Calculated properties

DFT-PBEsol run on CdB2SiO6 (R-3) finished: calculated direct band gap = 4.506 eV
hybrid DFT (HSE06) run on SnSiO4 (C222_1) finished: calculated direct band gap = 5.062 eV
DD-r2SCANH run on ThSe2Cl2 (C2/m) finished: calculated direct band gap = 2.786 eV
DSH run on HgP2 (Pna21) finished: calculated direct band gap = 2.012 eV